Calculated properties

| compound | system | theory | remark | result |
|---|---|---|---|---|
| 2-atom ruthenium cluster on the (111) surface of silicon, each top Si atom capped by one H | most stable isomer identified, with any surface reaction | rev-vdW-DF2 | the same calculation in r2SCAN+rVV10 missed its lab check; it reacts with the surface, and a lower structure may well be missing | cluster binding energy per atom vs. separated adatoms on the surface (positive = bound) 0.56 eV; formation energy per metal atom (reference: bulk metal) 2.02 eV; E<sub>b</sub> = (E<sub>slab</sub> + n E<sub>atom</sub> − E<sub>cluster</sub>/slab)/n 5.14 eV |
| supported Ir_3 cluster on Mo(110) with a half-monolayer (2×1) adlayer of O in 3-fold hollows | most stable isomer identified, with any surface reaction | RPBE | the same calculation in r2SCAN+rVV10 missed its lab check; may include a change of the surface itself; it reacts with the surface, and a lower structure may well be missing | cluster binding energy per atom vs. separated adatoms on the surface (positive = bound) 0.98 eV; formation energy per metal atom (reference: bulk metal) 0.56 eV; E<sub>b</sub> = (E<sub>slab</sub> + n E<sub>atom</sub> − E<sub>cluster</sub>/slab)/n 5.97 eV |
| adsorbed iridium cluster of 4 atoms on clean AlN(10-10) | lowest total energy among the structures sampled, no cluster-surface reaction | r2SCAN+rVV10 | this method missed its lab check; a larger cell may hold a lower, longer shape; the flat form isn't level | cluster binding energy per atom vs. separated adatoms on the surface (positive = bound) 1.54 eV; binding energy of one atom to the rest of the adsorbed cluster, relative to an isolated adatom (positive if bound) 1.88 eV; formation energy per metal atom (reference: bulk metal) 2.20 eV; E<sub>b</sub> = (E<sub>slab</sub> + n E<sub>atom</sub> − E<sub>cluster</sub>/slab)/n 5.38 eV; E_2 + E_2 − E<sub>N</sub> (adsorbed clusters, N the total number of atoms) 2.08 eV |
| a 4-atom Ti cluster on bare TiC(100) | lowest form found, unreacted with the surface | DFT-PBEsol | the same calculation in r2SCAN+rVV10 missed its lab check; rests on an intact structure that is metastable against reacting with the surface | cluster binding energy per atom vs. separated adatoms on the surface (positive = bound) 0.55 eV; binding energy of one atom to the rest of the adsorbed cluster, relative to an isolated adatom (positive if bound) 0.66 eV; formation energy per metal atom (reference: bulk metal) 0.73 eV; E<sub>b</sub> = (E<sub>slab</sub> + n E<sub>atom</sub> − E<sub>cluster</sub>/slab)/n 5.10 eV; E_2 + E_2 − E<sub>N</sub> (adsorbed clusters, N the total number of atoms) 1.10 eV |
| clean α-Al<sub>2</sub>O<sub>3</sub>(0001) surface with an adsorbed W_5 cluster | lowest total energy among the structures sampled, no cluster-surface reaction | r2SCAN+rVV10 | this method missed its lab check | cluster binding energy per atom vs. separated adatoms on the surface (positive = bound) 2.95 eV; binding energy of one atom to the rest of the adsorbed cluster, relative to an isolated adatom (positive if bound) 3.79 eV; formation energy per metal atom (reference: bulk metal) 3.15 eV; E<sub>b</sub> = (E<sub>slab</sub> + n E<sub>atom</sub> − E<sub>cluster</sub>/slab)/n 5.20 eV; E_3 + E_2 − E<sub>N</sub> (adsorbed clusters, N the total number of atoms) 4.91 eV |
| a 6-atom Al cluster on bare β-Si3N4(0001) | lowest form found, unreacted with the surface | HSE06+D3(BJ)//r2SCAN+rVV10 | the same calculation in r2SCAN+rVV10 missed its lab check; the program warned about an electronic state; the surface is metastable, as it has a lower form; the flat form isn't level | cluster binding energy per atom vs. separated adatoms on the surface (positive = bound) -0.50 eV |
| Cu6 adsorbed on NH<sub>2</sub>-terminated α-cristobalite SiO<sub>2</sub>(101) with 4.9 groups per nm² | lowest total energy among the structures sampled, no cluster-surface reaction | r2SCAN+rVV10 | this method missed its lab check; may include a change of the surface itself; the surface is metastable, as it has a lower form | cluster binding energy per atom vs. separated adatoms on the surface (positive = bound) 1.44 eV; binding energy of one atom to the rest of the adsorbed cluster, relative to an isolated adatom (positive if bound) 1.93 eV; formation energy per metal atom (reference: bulk metal) 1.63 eV; E<sub>b</sub> = (E<sub>slab</sub> + n E<sub>atom</sub> − E<sub>cluster</sub>/slab)/n 2.50 eV; E_4 + E_2 − E<sub>N</sub> (adsorbed clusters, N the total number of atoms) 1.54 eV; E_3 + E_3 − E<sub>N</sub> (adsorbed clusters, N the total number of atoms) 2.13 eV |
| Ru_6 cluster on monolayer WS<sub>2</sub> | lowest total energy among the structures sampled, no cluster-surface reaction | DFT-PBEsol | the same calculation in r2SCAN+rVV10 missed its lab check; its magnetic state differs between methods | cluster binding energy per atom vs. separated adatoms on the surface (positive = bound) 1.58 eV; binding energy of one atom to the rest of the adsorbed cluster, relative to an isolated adatom (positive if bound) 2.16 eV; formation energy per metal atom (reference: bulk metal) 2.73 eV; E<sub>b</sub> = (E<sub>slab</sub> + n E<sub>atom</sub> − E<sub>cluster</sub>/slab)/n 5.04 eV; E_3 + E_3 − E<sub>N</sub> (adsorbed clusters, N the total number of atoms) 2.74 eV |